SrLaVO₄ (space group Cmmm, #65); OFR2 (remark: doubtful: it includes the strain energy of another functional's geometry); energy difference ΔE with respect to the I4mm ordered configuration: 5.846 meV atom⁻¹